We ran PBEsol on Zr<sub>2</sub>Ru<sub>3</sub>NiSiGe<sub>2</sub> (Pm, No. 6) and found that its bulk modulus is 194 GPa.

We ran PBEsol on the Co_{Ag} defect (site 1 of 2) in Ag₂BeSiSe₄ (No. 82) (substituted fraction x = 1/10) and found that its net spin moment of the cell is 2 μB and its largest spin moment on one atom is 1.684 μB.